Computed values

With r2SCAN, we obtain for FeRuP [P4/nmm] a mean net atomic charge of Fe from Bader analysis of 0.49 e, a mean net atomic charge of Ru from Bader analysis of 0.10 e and a mean net atomic charge of P from Bader analysis of -0.58 e. Calculations on FrOsCl6 [C2/c, #15] with r²SCAN+rVV10 yield a minimum osmium–chlorine bond distance d_min of 2.31 Å and a minimum francium–chlorine bond distance d_min of 3.57 Å. Calculations on Sb2Te3 [Fdd2, #43] with HSE06 yield a calculated band-gap energy of 0.2 eV. Experimentally, Sb2Te3 (tetradymite, R-3m) has a band gap of 0.3 eV (298 K). Calculations on LaPtAl2Ge [I4mm, #107] with r2SCAN yield a volume per atom of 20 A^3/atom. Calculations on RbTl4F12 [Im-3m, #229] with r2SCAN yield a C_abs/V of a small sphere in water (400–700 nm) of 0.87 μm²/μm³ and a C_abs/V of a small sphere in water (700–1350 nm) of 36 μm²/μm³. With r2SCAN, we obtain for Gd2Y3S6 [C2/m, #12] a volume per atom of 23 A^3/atom. With r2SCAN, we obtain for Ca3Np2PuN6 [C2/m, #12] an occupation n_6d per Np atom of 1.8, an occupied Np 6d band centre relative to EF of -3.40 eV, an occupation n_5f per Np atom of 3.8, an occupied Np 5f band centre relative to EF of -1.19 eV, an occupation n_6d per Pu atom of 1.7 and an occupied Pu 6d band centre relative to EF of -3.28 eV. Calculations on LiPm2IrO6 [P21/c, #14] with r2SCAN yield a hole effective mass at 17 degrees from the crystallographic a direction of 4.9 mₑ and a mh at 17° to the (001) plane normal of 17 mₑ. Calculations on Tl2AcBiS4 [P2/m, #10] with r²SCAN+rVV10 shifted to the HSE06 gap yield a refractive index at 589 nm nearly normal to the bc plane of 3.42, a RI at 589 nm (8° from the c axis) of 3.52 and a n (E ∥ b, λ = 589 nm) of 3.61. Calculations on C14H8Mn2N2O10 [P21/c, #14] with HSE06 yield a calculated band-gap energy of 2.7 eV. With HSE06, we obtain for LuPuSe2 [R-3m, #166] a calculated band-gap energy of 0.0 eV. With r²SCAN shifted to the HSE06 gap, we obtain for Er2Au5F21 [P-1, #2] a n(0) of 1.67, an optical dielectric constant of 2.80, an index of refraction at 589 nm of 1.70, a long-wavelength Δn of 0.073, a birefringence at a wavelength of 589 nm of 0.079 and an Abbe number (νd) of 37.